Simulation summary

GaAs, -1.2% [110] uniaxial strain; DFT (r2SCAN); elastic strain energy 1.237 meV atom⁻¹; stress along the uniaxial loading direction (positive for tension) -1.475 GPa
ZnO, -2% [0001] uniaxial strain; LDA+U; elastic strain energy 2.293 meV atom⁻¹
AlBP$_2$ [R3m], (11$\bar{2}$0) biaxial strain, ε = -1.5%; MACE-MPA-0 (machine-learned potential); elastic strain energy 3.868 meV atom⁻¹; average of the two in-plane principal stresses (tension taken as positive) -2.561 GPa
LaAlGe [I41md], +1.2% biaxial strain in the (001) plane; PET-OMAD-S (machine-learned potential); elastic strain energy 2.391 meV atom⁻¹; average of the two in-plane principal stresses (tension taken as positive) 1.339 GPa
half-Heusler HfNiSn, (001) biaxial strain, ε = +2.4%; PET-OMAD-S (machine-learned potential); elastic strain energy 16.70 meV atom⁻¹; average of the two in-plane principal stresses (tension taken as positive) 5.851 GPa
SiGe [Pmma], -1.5% (001) biaxial strain, out-of-plane dimension fixed; GFN1-xTB (tight binding); elastic strain energy 6.007 meV atom⁻¹; average of the two in-plane principal stresses (tension taken as positive) -2.861 GPa
fluorite-type PtAl$_2$, (110) biaxial strain, ε = +1.6%; SevenNet-l3i5 (machine-learned potential); elastic strain energy 1.602 meV atom⁻¹; average of the two in-plane principal stresses (tension taken as positive) 0.809 GPa
RbYS2 [R-3m], +1.6% biaxial strain in the (0001) plane; SevenNet-l3i5 (machine-learned potential); elastic strain energy 3.738 meV atom⁻¹; average of the two in-plane principal stresses (tension taken as positive) 1.327 GPa
B1 PbSe, (001) biaxial strain, ε = -2.4%; DFT (PBEsol); elastic strain energy 16.68 meV atom⁻¹; average of the two in-plane principal stresses (tension taken as positive) -4.020 GPa
fluorite-type LaH2 [Fm-3m], +3% biaxial strain in the (001) plane, other dimensions held; SevenNet-0 (machine-learned potential); elastic strain energy 10.28 meV atom⁻¹; average of the two in-plane principal stresses (tension taken as positive) 3.465 GPa
GeSiC$_2$ [R3m], (11$\bar{2}$0) biaxial strain, ε = -3.6%; GFN1-xTB (tight binding); elastic strain energy 42.58 meV atom⁻¹; average of the two in-plane principal stresses (tension taken as positive) -16.18 GPa
D022 TiAl$_3$, +0.8% [001] uniaxial strain; PET-MAD-S 1.6 (machine-learned potential); elastic strain energy 0.572 meV atom⁻¹; stress along the uniaxial loading direction (positive for tension) 1.477 GPa
HfSiC2 [R3m], +1.2% biaxial strain in the (0001) plane; MACE-MPA-0 (machine-learned potential); elastic strain energy 2.720 meV atom⁻¹; average of the two in-plane principal stresses (tension taken as positive) 2.611 GPa
rock-salt SrTe [Fm$\bar{3}$m], -2% [001] uniaxial strain; PET-MAD-S 1.6+D3(BJ) (machine-learned potential); elastic strain energy 4.181 meV atom⁻¹; stress along the uniaxial loading direction (positive for tension) -1.921 GPa
NaN$_3$ [R$\bar{3}$m], +1.6% (0001) biaxial strain, out-of-plane dimension fixed; DFT (LDA); elastic strain energy 1.265 meV atom⁻¹; average of the two in-plane principal stresses (tension taken as positive) 0.901 GPa
alpha-Li$_2$O, (111) biaxial strain, ε = +2.4%; DFT (r2SCAN); elastic strain energy 2.552 meV atom⁻¹; average of the two in-plane principal stresses (tension taken as positive) 3.741 GPa
rock-salt NaF [Fm-3m], +2% uniaxial strain along [111], other dimensions held; PBE+D3; elastic strain energy 1.056 meV atom⁻¹; stress along the uniaxial loading direction (positive for tension) 1.376 GPa
rhombohedral Sb, (10$\bar{1}$0) biaxial strain, ε = -1.5%; DFT (PBEsol); elastic strain energy 2.808 meV atom⁻¹; average of the two in-plane principal stresses (tension taken as positive) -1.030 GPa
GaAl$_2$NP$_2$ [P3m1], (0001) biaxial strain, ε = -0.75%; DFT (PBEsol); elastic strain energy 1.289 meV atom⁻¹; average of the two in-plane principal stresses (tension taken as positive) -1.587 GPa
Ga$_2$AlAs$_3$ [I$\bar{4}$m2], +2.25% [100] uniaxial strain; GFN1-xTB (tight binding); elastic strain energy 2.551 meV atom⁻¹; stress along the uniaxial loading direction (positive for tension) 1.531 GPa
SiSn [P$\bar{6}$m2], (0001) biaxial strain, ε = +0.75%; MS2; elastic strain energy 1.471 meV atom⁻¹; average of the two in-plane principal stresses (tension taken as positive) 1.159 GPa
Li$_2$CN$_2$ [I4/mmm], [100]–[001] shear strain: +3.6%; WC; elastic strain energy 0.298 meV atom⁻¹; tangential stress 0.219 GPa
Mg$_2$Si [Fm$\bar{3}$m], +1% [111] uniaxial strain; RPBE; elastic strain energy 0.684 meV atom⁻¹; stress along the uniaxial loading direction (positive for tension) 0.993 GPa
antiperovskite Ni$_3$CdN, (001) biaxial strain, ε = +2%; SevenNet-l3i5 (machine-learned potential); elastic strain energy 5.919 meV atom⁻¹; average of the two in-plane principal stresses (tension taken as positive) 4.289 GPa